{"formula": "α-cristobalite SiO2(101) surface with a coverage of 4.9 F/nm²", "case": "etch step (*O)3SiF + CF4(g) → (*O)2SiF2 + *OCF3 (CF4 breaking the Si-O back bond), A_cell = 1.63 nm²", "xc": "transition-state theory on HSE06-D3(BJ)//r2SCAN+rVV10 with a ωB97M-V cluster correction", "remark": "r2SCAN+rVV10 missed its lab check on barriers", "log10(r/s⁻¹) for barrier crossing per vacant site from the gas at 1 Torr and 25 °C": -57.2, "log10(r/s⁻¹) for barrier crossing per vacant site from the gas at 1 Torr and 250 °C": -31.6, "log10(r/s⁻¹) for barrier crossing per vacant site from the gas at 1 Torr and 600 °C": -17.8, "log10(k/s⁻¹) for barrier crossing from the adsorbed state at 25 °C": -49.4, "log10(k/s⁻¹) for barrier crossing from the adsorbed state at 250 °C": -23.1}
{"formula": "mono-H-terminated Si(111), one H per top-layer Si", "case": "etch step (*Si)GeH(OH)2 + HF(g) → *SiH + GeHF(OH)2(g) (HF breaking the last Ge-Si back bond), 1.15 nm² slab cell", "xc": "transition-state theory on ωB97M-V//r2SCAN+rVV10 with a CCSD(T) cluster correction", "remark": "r2SCAN+rVV10 missed its lab check on barriers", "log10(rate/s⁻¹) per free site, from the gas at 1 Torr and 25 °C": -26.2, "log10(rate/s⁻¹) per free site, from the gas at 1 Torr and 250 °C": -13.9, "log10(rate/s⁻¹) per free site, from the gas at 1 Torr and 600 °C": -7.3, "log10(k/s⁻¹) from the adsorbed state at 25 °C": -22.6, "log10(k/s⁻¹) from the adsorbed state at 250 °C": -7.5, "log10(k/s⁻¹) from the adsorbed state at 600 °C": 0.6}
{"formula": "Ge(111), with one Cl on each top Ge atom", "case": "etch step (*Ge)3GeCl + HF(g) → (*Ge)2GeClF + *GeH (HF breaking the Ge-Ge back bond), 1.25 nm² cell", "xc": "transition-state theory on rev-vdW-DF2//r2SCAN+rVV10", "remark": "r2SCAN+rVV10 missed its lab check on barriers", "log10(r/s⁻¹) for barrier crossing per vacant site from the gas at 1 Torr and 25 °C": -32.2, "log10(r/s⁻¹) for barrier crossing per vacant site from the gas at 1 Torr and 250 °C": -17.3, "log10(r/s⁻¹) for barrier crossing per vacant site from the gas at 1 Torr and 600 °C": -9.3, "log10(k/s⁻¹) for barrier crossing from the adsorbed state at 25 °C": -25.5}
{"formula": "surface-fluorinated bixbyite In2O3(111) (F coverage: 3.4 atoms/nm²)", "case": "ligand transfer F* + SOCl2 → Cl* + SOFCl, which hands Cl to a top In atom (originally bonded to 3 O and 3 F), 1.78 nm² slab cell", "xc": "transition-state theory on RPBE//r2SCAN+rVV10", "remark": "r2SCAN+rVV10 missed its lab check on barriers; a higher saddle may lie on the way; the barrier may be largely the molecule's release from another site; the products lie above the transition state", "log10(rate/s⁻¹) per free site, from the gas at 1 Torr and 150 °C": -17.2, "log10(rate/s⁻¹) per free site, from the gas at 1 Torr and 250 °C": -13.9, "log10(rate/s⁻¹) per free site, from the gas at 1 Torr and 350 °C": -11.6}
{"formula": "NH2/NH-terminated β-Si3N4(0001) (6.0 NH2 nm⁻², 6.0 NH nm⁻²)", "case": "reaction N-Hf(C5H5)(NMe2)2* + NH3 → N-Hf(C5H5)(NH2)(NMe2)* + HNMe2 (co-reactant's ligand exchange; following N-H* + HfCp(NMe2)3 → N-Hf(C5H5)(NMe2)2* + HNMe2; the grafted Hf is bonded to one NH of the surface), in-plane supercell area 1.50 nm²", "xc": "transition-state theory on rev-vdW-DF2//r2SCAN+rVV10", "remark": "r2SCAN+rVV10 missed its lab check on barriers", "log10(rate/s⁻¹) per free site from the gas at 1 Torr, 100 °C": -3.6, "log10(rate/s⁻¹) per free site from the gas at 1 Torr, 200 °C": -2.4, "log10(rate/s⁻¹) per free site from the gas at 1 Torr, 300 °C": -1.6, "log10(rate/s⁻¹) per free site from the gas at 1 Torr, 400 °C": -1.0, "log10(k/s⁻¹) from the adsorbed state at 100 °C": 2.6, "log10(k/s⁻¹) from the adsorbed state at 200 °C": 4.5}